CaBi2Se4 in R-3m; r2SCAN+rVV10; electron mass (in the ab plane) 0.17 m_e; electron mass (along c) 1.2 m_e
Pu2Br2Cl3 in C2/m; r2SCAN+rVV10; electron mass (along b) 10 m_e; electron mass (at 7° from the normal to the ab plane) 31 m_e
C8H18BrNO2SZn in P-1; r2SCAN+rVV10; electron mass (at 5° from the normal to the ac plane) 1.0 m_e; electron mass (at 17° from [101]) 2.3 m_e; electron mass (at 4° from [10−1]) 32 m_e
Na2HgSnCl6 in R3; r2SCAN+rVV10; electron mass (in the ab plane) 0.96 m_e; electron mass (along c) 0.89 m_e
LiSrAuS2 in P2/c; r2SCAN; electron mass (at 17° from [101]) 0.33 m_e; electron mass (along b) 0.39 m_e; electron mass (at 13° from [10−1]) 1.6 m_e
FeBr3 in P1; r2SCAN+U+rVV10; electron mass (along a) 3.0 m_e
K3NaTh2O6 in C2/c; r2SCAN; electron mass (at 4° from the normal to the ab plane) 0.52 m_e; electron mass (across that direction) 0.49 m_e
Li2US4 in Imma; r2SCAN; electron mass (along b) 2.9 m_e; electron mass (along a) 46 m_e
NaAu(IO3)4 in P1; r2SCAN; electron mass (at 6° from c) 2.1 m_e; electron mass (at 15° from [110]) 9.8 m_e; electron mass (at 15° from [1−10]) 32 m_e
CsZnAcF6 in Imma; r2SCAN; electron mass (along a) 0.48 m_e; electron mass (along c) 0.50 m_e; electron mass (along b) 0.51 m_e
La2CuAlS5 in Cmc21; r2SCAN; electron mass (along a) 0.53 m_e; electron mass (along c) 0.76 m_e; electron mass (along b) 2.1 m_e
Cs2KNp3O12 in R-3m; r2SCAN; electron mass (in the ab plane) 37 m_e
Rb2GdTbTe4 in P-3m1; r2SCAN+rVV10; electron mass (in the ab plane) 0.54 m_e; electron mass (along c) 0.72 m_e
Pb3Bi2Se2S4 in R-3m; r2SCAN+rVV10; electron mass (in the ab plane) 0.18 m_e; electron mass (along c) 0.57 m_e
CsTiBr4 in C2/c; r2SCAN+U+rVV10; electron mass (at 12° from a) 9.5 m_e; electron mass (at 12° from the normal to the ab plane) 25 m_e
Ti3O4 in Fmm2; r2SCAN+U; electron mass (along c) 0.46 m_e; electron mass (along a) 0.79 m_e; electron mass (along b) 0.90 m_e
Cu3InTiS4 in P21/m; r2SCAN; electron mass (at 9° from a) 1.2 m_e; electron mass (along b) 1.2 m_e; electron mass (at 9° from the normal to the ab plane) 4.7 m_e
Ba2YAg5Se6 in C2/m; r2SCAN+rVV10; electron mass (along b) 0.32 m_e; electron mass (at 17° from a) 0.73 m_e; electron mass (at 17° from the normal to the ab plane) 2.5 m_e
SrZnF5 in C2/c; r2SCAN; electron mass (at 4° from c) 18 m_e; electron mass (at 4° from the normal to the bc plane) 24 m_e; electron mass (along b) 35 m_e
Ra3Nb2VO9 in P-3m1; r2SCAN+U; electron mass (in the ab plane) 0.98 m_e; electron mass (along c) 1.4 m_e
Rb3AlAs2 in Ibam; r2SCAN+rVV10; electron mass (along a) 0.16 m_e; electron mass (along b) 0.21 m_e; electron mass (along c) 0.22 m_e
Th(SO4)(OH)2 in Pnma; r2SCAN; electron mass (along b) 28 m_e; electron mass (along a) 30 m_e
Cs2MoO2F4 in Cmc21; r2SCAN; electron mass (along c) 34 m_e
AmGe(PO4)2 in C2/m; r2SCAN; electron mass (along b) 0.42 m_e; electron mass (at 8° from [10−1]) 0.47 m_e; electron mass (at 5° from [101]) 0.59 m_e
Ba2ScCl7 in P21; r2SCAN+rVV10; electron mass (along a) 1.9 m_e; electron mass (along b) 6.3 m_e
Ba3MnHf2O9 in P-3m1; r2SCAN+U; electron mass (in the ab plane) 2.6 m_e; electron mass (along c) 2.5 m_e
KAgCrCl6 in C2; r2SCAN+U+rVV10; electron mass (along b) 6.1 m_e
MnSnVF6 in P-31c; r2SCAN+U; electron mass (in the ab plane) 0.74 m_e; electron mass (along c) 0.64 m_e
Rb2Hg2PdCl8 in C2/m; r2SCAN+rVV10; electron mass (along b) 0.91 m_e; electron mass (at 3° from the normal to the bc plane) 14 m_e
KRuInH6 in P312; r2SCAN; electron mass (in the ab plane) 0.76 m_e; electron mass (along c) 0.94 m_e
CrPSe3 in P21/m; r2SCAN+rVV10; electron mass (at 6° from a) 0.63 m_e; electron mass (at 6° from the normal to the ab plane) 1.6 m_e; electron mass (along b) 2.2 m_e
C10H12Co2N2O10 in P21/c; r2SCAN+rVV10; electron mass (along c) 9.9 m_e; electron mass (normal to the bc plane) 44 m_e; electron mass (along b) 47 m_e